Computed values

TlLi2BiCl6 in R-3
functional: DFT (PBEsol)
effective mass of electrons: 0.74 m_e

monoclinic YBiC$_3$N$_6$ in Cm, no. 8
functional: vdW-DF-C09
E$_{form}$: -0.48 eV/atom